Calculated properties

A surface Ga atom (bonded to 3 N, and to C of the adsorbate; 0.1 Å above the adsorbate-free surface's top heavy atom) beside intact adsorbed CO on clean GaN(10$\bar{1}$0) (adsorption density 1.01 nm⁻²) was studied in r2SCAN ΔSCF on r2SCAN+rVV10 geometries (remark: its lab check passed, but had no case like this), where its Ga 2p3/2 binding energy shift relative to the substrate peak equals 0.36 eV, its initial-state Ga 2p3/2 chemical shift referenced to the substrate signal equals 0.50 eV and its final-state relaxation term in BE(Ga 2p3/2) − BE(substrate Ga 2p3/2) equals -0.14 eV.
Within HSE06 ΔSCF on r2SCAN+rVV10 geometries, a C atom (bonded to O and 2 C, and to O of the surface) of intact adsorbed hexafluoroacetylacetone (enol) on bare, unpassivated (001) surface of the monoclinic polymorph of HfO$_{2}$ (adsorption density 0.95 nm⁻²) (remark: not checked against measurements; the surface is metastable, as it has a lower form; at best metastable, as a reacted form is lower; a bond of the surface opens) is found to have a C 1s core-level shift vs. gas-phase hexafluoroacetylacetone (reference C bonded to O and 2 C, 1.31, 1.36 and 1.52 Å from its non-H neighbours) of 0.15 eV.
The etch step (*CH2)SiF3 + HF(g) + NH3(g) → *CH3 + NH3(g) + SiF4(g) (HF breaking the last Si-C back bond, with NH3 as the proton's relay) on α-cristobalite SiO$_{2}$(101) at a single-silanol coverage of 4.9 groups/nm² (in-plane cell area of 1.63 nm²) was studied in rev-vdW-DF2//r2SCAN+rVV10 (remark: not checked against measurements), where its energy of the separated products relative to the separated reactants equals -0.96 eV, its reaction energy ΔE at the most favourable site found (isolated reactants to isolated products) equals -1.00 eV, its reaction energy before product desorption (relative to isolated reactants) equals -1.54 eV and its energy cost of releasing both volatile products from the surface into the gas phase equals 0.59 eV.
Tin diffusing by the vacancy mechanism in NbN (space group P$\bar{6}$m2) (on the Nb sublattice, in a pair with one Nb vacancy) was studied in RPBE on r2SCAN geometries (remark: not checked against measurements), where its vacancy–solute binding energy, positive for attraction equals 0.38 eV.
A Ga atom (bonded to 5 O; to 4 O without the defect; 3.27 Å from the defect) at an O vacancy (charge +2; the missing O was bonded to 4 Zn; nearest metals Zn at 2.0 Å, Zn at 2.1 Å, Zn at 2.1 Å, Zn at 2.3 Å and Ga at 3.3 Å) in a-InGaZnO (In:Ga:Zn = 5:1:6) was studied in HSE06 on r2SCAN geometries (remark: such values missed their lab check; a learned potential made the glass), where its quadrupole interaction constant C_Q of the ⁷¹Ga nucleus equals -16.2 MHz.
B diffusion along the Σ19 (116)[1-10] symmetric tilt grain boundary in bcc W was studied in RPBE (remark: the same calculation in r2SCAN missed its lab check), where its segregation energy, E$_{seg}$, with respect to the most stable bulk site in W (negative for attraction) equals -3.75 eV.
an unsupported 6-cation-layer (001) slab cleaved from ferroelectric o-Hf$_{0.5}$Zr$_{0.5}$O$_{2}$ (Pca21) (c polar axis, Hf and Zr ordered in alternate planes, 1×2 lateral cell, 2 pairs of OH⁻ (positive face) and H⁺ (negative face), 2 Sc at Hf sites plus 1 O vacancy per 53 Å² cell, dopants in the innermost layers) was studied in r2SCAN on r2SCAN+rVV10 geometries (remark: not checked against measurements; includes a rearrangement of a face; sensitive to the arrangement of H; its sign can depend on which middle layer the dopants took), where its Δ[E$_{vac}$(+P face) − E$_{vac}$(−P face)] on doping equals -1.26 eV.
Within HSE06-D3(BJ)//r2SCAN+rVV10 with a ωB97M-V cluster correction, the reaction SiCl4(g) → SiCl3* + Cl* (dissociative adsorption; SiCl3 goes to the Ge atom and Cl to the Sn atom) at neighbouring atoms of two dimers in one row (bare Ge and bare Sn) on H-terminated Ge(001)-(2×1) except at the reaction site (surface supercell of 2.56 nm²) (remark: r2SCAN+rVV10 missed its lab check on barriers; a lower path may exist) is found to have a barrier height referenced to the adsorbed state of 0.67 eV, a relative energy of the transition state (zero = separated reactants) of 0.06 eV, a barrier of the reverse reaction, largest rise from a local minimum to a saddle point of 2.07 eV and an E$_{a}$,overall (largest energy increase from any state to a later one) of 0.67 eV.
Within LAK on r2SCAN geometries, a Ga atom (bonded to 4 O; 3.57 Å from the defect) at an O vacancy (charge 0; the missing O was bonded to 1 In, 1 Ga and 1 Zn; nearest metals Ga at 1.5 Å, In at 1.8 Å, Zn at 2.5 Å, Ga at 3.3 Å and Ga at 3.5 Å) in a-InGaZnO (In:Ga:Zn = 1:4:1) (remark: such values missed their lab check; a learned potential made the glass) is found to have a quadrupole interaction constant C_Q of the ⁷¹Ga nucleus of 26.9 MHz.
Within ωB97X-D3(BJ), the reactant complex of the gas-phase ligand exchange IrCl3 + SiH2I2 → IrCl2I + SiH2ClI (triplet) is found to have a r_Si–Cl (bond formed during the reaction) of 3.24 Å and a Si-Cl MBO (bond formed on reaction) of 0.07.
C replacing N in the TiN(001) / a-HfO$_{2}$ / TiN(001) stack (interface 1, first electrode layer from the oxide, 5 titanium neighbours, N = 8.6×10¹³ cm⁻²) was studied in HSE06 (remark: one site in one model; only its sign was checked against measurements), where its electron barrier shift (positive for an increase in effective work function) equals 0.03 eV.
Within r²SCAN, a Ga atom (bonded to 4 O; 4.00 Å from the defect) at interstitial H (charge -1; as a hydroxyl; nearest metals Ga at 2.3 Å, Ga at 2.4 Å, In at 2.5 Å, Ga at 2.6 Å and In at 2.9 Å) in a-InGaZnO (In:Ga:Zn = 1:2:1) (remark: not checked against measurements; a learned potential made the glass; metals trap two of the electrons, and in HSE06 such forms are almost never as stable as charge +1; includes a lasting rearrangement of the glass; without the cell's charged background, about 0.2 eV higher per unit of positive charge; with the core hole its sign may differ) is found to have an initial-state Ga 1s binding energy relative to the average for gallium in the defect-free film of 0.17 eV and an initial-state Ga 1s core-level shift (CLS) from the same atom's binding energy in the pristine structure of -0.05 eV.
1L-SnS (SnS-type) (at +1% biaxial strain, in a form that is relaxed from a start with the two planes slid opposite ways, and the metals close together between the chalcogens, on the polar form's lattice) was studied in GGA-PBEsol (remark: not checked against measurements), where its energy measured from that of the polar phase equals 415.66 meV per 4-atom cell.
Within r²SCAN, the Au$_{\mathrm{Si}}$–O$_{\mathrm{i}}$ center in Si (most stable configuration of each charge state) is found to have a (0/-) thermodynamic transition level above the valence band edge of 0.55 eV, a ∂(ε(0/-1) − E$_{VBM}$)/∂P of -3 meV/GPa and a pressure derivative of the (0/-1) level depth below the conduction-band minimum of -15 meV/GPa.
the post-reactive complex in the gas-phase abstraction reaction of TiF$_{4}$ with GeH$_{3}$ to give TiF$_{3}$ and GeH$_{3}$F (S = 1/2) was studied in PBE0-D3(BJ)//ωB97X-D3(BJ) (remark: not checked against measurements), where its enthalpy relative to the separated reactants at 298 K equals -39.8 kJ mol⁻¹.
Within r2SCAN on r2SCAN+rVV10 geometries, the reaction Hf-O + HBr → Hf-Br + H-O of one molecule with one Hf-O bond in amorphous Hf2Si2O5N2 (at one 2.02 Å bond picked for a low transition state, with the attacked Hf bonded to 3 O and 2 N, and the leaving O to 1 Si and 1 Hf at an angle of 104° to the bond) (remark: the same calculation in r2SCAN+rVV10 missed its lab check on reaction energies; a learned potential made the glass; the search is unsure in glasses with a metal; the attacked bond doesn't fully break) is found to have an energy of reaction from the separated gas molecule and glass, negative when energetically favored of 0.54 eV.
The F$_{\mathrm{O}}$–N$_{\mathrm{O}}$ center in monoclinic ZrO$_{2}$ (space group P2$_{1}$/c) (charge -1, spin 1/2, on the O site with 4 Zr at a mean 2.21 Å and the O site with 3 Zr at a mean 2.09 Å, about C1 symmetry, nucleus: Zr with 6 O at 2.10 to 2.30 Å and 1 F at 2.18 Å, with the most spin) was studied in PBEsol on HSE06 geometries (remark: hardly checked against measurements for such a metal; much of the isotropic part may be the PAW potential's error; the isotropic part is numerically unsure by about 3 MHz; the orbital term is left out, and may be large; the isotropic part lacks core polarization), where its isotropic ⁹¹Zr HFCC equals 30.3 MHz.
Within r2SCAN+rVV10, polar Pca2₁ ZrO$_{2}$ with cation-site Al and anion-site H fractions of 6.25% and 3.12% respectively (unstressed, one Zr$_{30}$Al$_{2}$O$_{62}$H$_{2}$ SQS, +P to −P along the lowest unconstrained path located, 32 f.u. switched) is found to have a volume per cation at the transition state of 33.73 Å3 and a calculated bandgap (at the transition state) of 4.2 eV.
Within ωB97X-D3(BJ), gas-phase ligand exchange between TaH$_{2}$Cl$_{3}$ and AlH$_{3}$ to form TaH$_{3}$Cl$_{2}$ and AlH$_{2}$Cl is found to have a first reactant's reacting Ta–Cl bond length of 2.28 Å, a Ta–Cl Mayer bond order in the first reactant (reacting bond) of 1.21, a Ta Hirshfeld charge (first reactant) of 0.57 e, a R_Al–H (reacting bond in reactant 2) of 1.59 Å, a Mayer bond index for the Al-H bond that reacts in the second reactant of 0.95 and a q$_{Hirshfeld}$(Al) in reactant 2 of 0.49 e.
Within r2SCAN ΔSCF on r2SCAN+rVV10 geometries, a C atom (bonded to 2 H, O and C; one of 3 alike) of intact adsorbed (3-aminopropyl)triethoxysilane on Ru(0001)-(2×2) with 0.25 ML of O in hcp sites (adsorption density 0.57 nm⁻²) (remark: not checked against measurements) is found to have an initial-state part of the C 1s shift (relative to C bonded to 2 H, O and C in gaseous APTES, after adding the adsorbate-free surface's work function) of 1.76 eV.
Within HSE06, the K adatom on free-standing penta-PdSe$_{2}$ monolayer (remark: such values missed their lab check) is found to have a (+/0) thermodynamic transition level above the valence band edge of 1.45 eV, a (+/0) thermodynamic transition level below the conduction band edge of 0.76 eV and a (+1/0) transition level referenced to vacuum of -4.52 eV.
The 12 O atoms (those within 4 Å of the defect) at interstitial H (charge -1; as H on metal; nearest metals Ga at 1.6 Å, In at 2.3 Å, In at 2.9 Å, In at 3.5 Å and In at 3.6 Å) in a-InGaO (In:Ga = 2:1) was studied in r²SCAN (remark: not checked against measurements; a learned potential made the glass; usually not the lowest form at this charge; includes a lasting rearrangement of the glass; without the cell's charged background, about 0.2 eV higher per unit of positive charge), where its average defect-induced change in the initial-state O 1s binding energy of the same atoms equals -0.06 eV.
Within rev-vdW-DF2//r2SCAN+rVV10, GaMe3 adsorbed on GaAs(100)-(2×2), ending in As dimers with one H each (coverage 0.78 per nm², intact) (remark: not checked against measurements) is found to have an adsorption energy, defined as E(adsorbate/surface) − E(surface) − E(free adsorbate) of -0.65 eV.
Within rev-vdW-DF2//r2SCAN+rVV10, the reaction O-GaCl2* + H2O → O-GaCl(OH)* + HCl (co-reactant's ligand exchange; following O-H* + GaCl3 → O-GaCl2* + HCl; the grafted Ga is bonded to one O and one OH of the surface) on hydroxylated bixbyite In$_{2}$O$_{3}$(111) with 3.4 bridging OH/nm² (surface supercell of 1.78 nm²) (remark: r2SCAN+rVV10 missed its lab check on barriers; a lower path may exist; the barrier may be largely the molecule's release from another site) is found to have a barrier height referenced to the adsorbed state of 1.25 eV, a relative energy of the transition state (zero = separated reactants) of 0.30 eV, a reverse barrier from an intermediate of 0.17 eV and an effective energy barrier including the desorption step (largest climb from any state to any later state) of 1.54 eV.
the reaction Al(N(CH3)2)2(Me-amd)* → Al(N(CH3)2)(Me-amd)* + N(CH3)2* on Al/Cu-terminated θ-CuAl2(101) (Me-amd: N,N'-dimethylacetamidinate) was studied in harmonic transition-state theory on r2SCAN+rVV10//rev-vdW-DF2 (remark: the same calculation in rev-vdW-DF2 missed its lab check on barriers), where its log10 k$_{fwd}$ (s⁻¹) at 200 °C equals 9.8, its log10 k$_{fwd}$ (s⁻¹) at 300 °C equals 10.9, its log10 k$_{fwd}$ (s⁻¹) at 400 °C equals 11.7, its 300 °C reverse rate constant per site at unit coverages, log10(k/s⁻¹) equals 2.9 and its log10 of the reactive sticking coefficient at 300 °C equals 0.0.
the aqueous cleavage of the Si-P bond of SiH2(OH)-PH2 (a cluster model of phosphorus-doped silicon) by OH⁻ with N(CH3)4⁺ (3 additional explicit water molecules, 1 M preassociated etchant, associative pathway) was studied in ωB97M-V/C-PCM//B3LYP-D4 (remark: this method missed its lab check), where its ΔG‡(25 °C, largest rise from reactants or any earlier minimum) equals 51.4 kJ mol⁻¹ and its log10 of the pseudo-first-order Eyring rate constant per bond in s⁻¹ at 25 °C and 1 mol/L preassociated etchant equals 3.8.
An O atom (bonded to 3 In and 1 Ga; 3.61 Å from the defect) at an O vacancy (charge 0; the missing O was bonded to 3 In and 1 Ga; nearest metals In at 1.7 Å, In at 2.0 Å, Ga at 2.4 Å, In at 2.7 Å and In at 3.6 Å) in a-InGaO (In:Ga = 3:1) was studied in r²SCAN (remark: not checked against measurements; a learned potential made the glass; with the core hole its sign may differ), where its initial-state O 1s binding energy relative to the average for oxygen in the defect-free film equals 0.35 eV and its initial-state O 1s core-level shift (CLS) from the same atom's binding energy in the pristine structure equals -0.21 eV.
Within r2SCAN with a full core hole, an O atom (neighbours Zn at 1.96 Å (which has 4 O), Zn at 2.02 Å (4 O), Zn at 2.06 Å (4 O), In at 2.22 Å (5 O)) in a-InGaZnO$_{4}$ (cooling rate 270 K/ps) (sample 6, generated by quenching, no defect introduced, smeared by 1 eV, energy axis anchored to the peak position measured for ZnO) (remark: such values missed their lab check; a learned potential made the glass) is found to have a photon energy at which the O K-edge absorption cross section first reaches 0.25 Mb of 531.70 eV, an O K-edge XAS centroid (528–548 eV) of 538.22 eV, an O K-edge XAS peak position (1st of 3 peaks) of 533.9 eV, an O K-edge absorption peak energy (2nd of 3 peaks) of 540.2 eV and an O K-edge photoabsorption peak location (no. 3 of 3) of 544.2 eV.
the surface reaction SiH$_{3}$CH$_{3}$* → SiH$_{2}$CH$_{3}$* + H* on silicon-terminated CoSi$_{2}$(111) precovered with 5.4 CH$_{3}$/nm² (A = 1.12 nm²) was studied in rev-vdW-DF2 (remark: this method missed its lab check on clean surfaces' barriers; the surface itself rearranges; DFT didn't follow the whole path; it binds differently on the clean surface), where its difference in gas-referenced transition-state energy between the covered and clean surfaces (covered − clean) equals 0.05 eV.
Within r2SCAN+rVV10, one Xe atom in amorphous TiSi2O6 (at one cell's lowest site, centred 3.24 Å from the nearest atom of the undisturbed glass, closest contact Xe to O 3.39 Å, at rest) (remark: a learned potential made the glass; bonds of the glass change) is found to have a largest harmonic wavenumber of the guest species with the host immobilized of 70 cm-1, a 2nd largest harmonic wavenumber of the guest species with the host immobilized of 50 cm-1 and a 3rd highest guest harmonic frequency in the frozen-host approximation of 30 cm-1.
The Pd$_{\mathrm{Ga}}$ defect in beta-Ga$_{2}$O$_{3}$ (charge -1, spin 1, on the Ga site with 6 O at a mean 2.00 Å, about Cs symmetry, nucleus: Ga with 4 O at 1.79 to 1.87 Å, 3.4 Å from the atom with the most spin, mean of 2 alike) was studied in PBEsol on HSE06 geometries, where its nuclear quadrupole coupling constant (NQCC) of gallium-69 equals 21.7 MHz and its ∫(ρ↑ − ρ↓) dV over the atom's Voronoi cell equals 0.006 electrons.
Within optB88-vdW//rev-vdW-DF2, the surface reaction NH$_{2}$* + O* → NH* + OH* on D0₂₃-structured ZrAl$_{3}$(110) terminated by Al (remark: not checked against measurements) is found to have a ΔE$_{rxn}$ (species adsorbed separately) of 0.67 eV.